DFT results

wurtzite AlN (space group P6<sub>3</sub>mc), complex of Ca at the Al position and Mg at the Al position, charge 0, spin 1, about Cs symmetry, nucleus: Ca with 4 N at 2.18 to 2.25 Å, part of the defect, 2.22 Å from the atom with the most spin; r²SCAN on HSE06 geometries (remark: the ground state is unsure); ⁴³Ca quadrupolar coupling constant C<sub>Q</sub>: 3.48 MHz; local spin population from Voronoi analysis: 0.093 electrons